In1 Sc1 Y1 (P3m1) (2:2 superlattice) was studied in SevenNet-0 (machine-learned potential), where its arithmetic mean of the Voigt and Reuss shear moduli equals 8.96 GPa, its Young's modulus (Voigt–Reuss–Hill average) equals 25.51 GPa, its frequency of the highest optical mode at Γ in the computed cell equals 147.9 cm⁻¹, its polycrystalline Poisson's ratio ν (Hill average) equals 0.423, its polycrystalline longitudinal sound velocity equals 3.571 km/s and its transverse elastic wave velocity in the polycrystal equals 1.301 km/s.